## Ti4RuPd (P4/mmm), (110) surface, 8.6 Å film
DFT-PBEsol results
WF: 4.21 eV